{"formula": "rutile SnO2", "xc": "PBE", "reciprocal of the direction-averaged inverse hole effective mass [m_e]": 1.474}
{"formula": "SnSiO4", "sg": "I41md, tetragonal", "case": "+2.4% biaxial strain in the (001) plane, other dimensions held", "xc": "PBEsol", "reciprocal of the direction-averaged inverse hole effective mass [m_e]": 1.485, "ΔE vs. the undeformed cell [meV/atom]": 12.94, "half-trace of the in-plane stress tensor (compression negative) [GPa]": 8.430}
{"formula": "NaLiNb2O6", "sg": "R3", "case": "-1.2% biaxial strain in the (0001) plane", "xc": "GLLB-SC", "reciprocal of the direction-averaged inverse hole effective mass [m_e]": 3.147}
{"formula": "CaCdHg6S8", "sg": "P-42m, tetragonal", "xc": "rSCAN", "reciprocal of the direction-averaged inverse hole effective mass [m_e]": 0.224}
{"formula": "delafossite AgTaN2", "sg": "R-3m", "xc": "PBEsol", "reciprocal of the direction-averaged inverse hole effective mass [m_e]": 0.323}
{"formula": "Li6BiAs", "sg": "P4/mmm, tetragonal", "xc": "PBE", "reciprocal of the direction-averaged inverse hole effective mass [m_e]": 0.269, "Voigt–Reuss–Hill shear modulus [GPa]": 25.97, "Young's modulus (Voigt–Reuss–Hill average) [GPa]": 61.64, "elastic stiffness coefficient c11 [GPa]": 83.88, "elastic stiffness coefficient c12 [GPa]": -10.71}
{"formula": "Al3SbAs2", "sg": "P3m1, trigonal", "xc": "PBE+SOC", "reciprocal of the direction-averaged inverse hole effective mass [m_e]": 0.206}
{"formula": "LiSbHf2O6", "sg": "I-42m", "xc": "PBEsol", "reciprocal of the direction-averaged inverse hole effective mass [m_e]": 1.392}
{"formula": "zinc-blende BP", "sg": "F-43m", "xc": "GFN1-xTB (tight binding)", "reciprocal of the direction-averaged inverse hole effective mass [m_e]": 0.236}
{"formula": "Tl3ClBr2", "sg": "P-6m2", "xc": "PBEsol", "reciprocal of the direction-averaged inverse hole effective mass [m_e]": 0.421}
{"formula": "Mo4SeS7", "sg": "Cm, monoclinic", "xc": "vdW-DF-cx", "reciprocal of the direction-averaged inverse hole effective mass [m_e]": 0.741}
{"formula": "rhombohedral BaTiO3", "sg": "R3m, rhombohedral", "case": "+1.6% uniaxial strain along [0001]", "xc": "GLLB-SC", "remark": "doubtful", "reciprocal of the direction-averaged inverse hole effective mass [m_e]": 1.435}
{"formula": "SnZr3O8", "sg": "Amm2, orthorhombic", "xc": "rev-vdW-DF2", "reciprocal of the direction-averaged inverse hole effective mass [m_e]": 1.546}
{"formula": "α-GaPO4", "sg": "P3121", "case": "+2.4% biaxial strain in the (0001) plane", "xc": "PBE+D3(BJ)", "remark": "doubtful", "reciprocal of the direction-averaged inverse hole effective mass [m_e]": 5.244}
{"formula": "MgHg2Zn2S5", "sg": "Imm2, orthorhombic", "xc": "revTPSS", "reciprocal of the direction-averaged inverse hole effective mass [m_e]": 0.332}
{"formula": "Pb2ZrSnO6", "sg": "P4/mmm, tetragonal", "case": "on the lattice of Pb2TiSnO6", "xc": "PBEsol", "reciprocal of the direction-averaged inverse hole effective mass [m_e]": 0.439}
{"formula": "CsCl-type CsI", "sg": "Pm-3m", "xc": "optB88-vdW", "reciprocal of the direction-averaged inverse hole effective mass [m_e]": 0.838}
{"formula": "Rb5SeCl3", "sg": "P-62m, hexagonal", "xc": "PBE+D3(BJ)", "remark": "doubtful", "reciprocal of the direction-averaged inverse hole effective mass [m_e]": 1.793}
{"formula": "Mg8S7Se", "sg": "P3m1", "xc": "PBEsol", "reciprocal of the direction-averaged inverse hole effective mass [m_e]": 0.710}
{"formula": "NiCdTi2O6", "sg": "R3, rhombohedral", "xc": "PBEsol", "remark": "doubtful", "reciprocal of the direction-averaged inverse hole effective mass [m_e]": 4.133}
{"formula": "Pb2SSe", "sg": "P3m1, trigonal", "xc": "PBEsol", "reciprocal of the direction-averaged inverse hole effective mass [m_e]": 0.253, "elastic stiffness coefficient c11 [GPa]": 54.60, "elastic stiffness coefficient c12 [GPa]": 56.54, "elastic stiffness coefficient c13 [GPa]": 10.41, "elastic stiffness coefficient c33 [GPa]": 89.95}
{"formula": "Cd5S3Se2", "sg": "R3m, rhombohedral", "case": "at 8 GPa", "xc": "PBEsol", "reciprocal of the direction-averaged inverse hole effective mass [m_e]": 0.236}
{"formula": "Pb5SSe2Te2", "sg": "R3m, rhombohedral", "case": "+1.2% biaxial strain in the (0001) plane", "xc": "LAK", "reciprocal of the direction-averaged inverse hole effective mass [m_e]": 0.141}
{"formula": "InAlO3", "sg": "R3m", "xc": "PBEsol", "remark": "doubtful", "reciprocal of the direction-averaged inverse hole effective mass [m_e]": 1.512}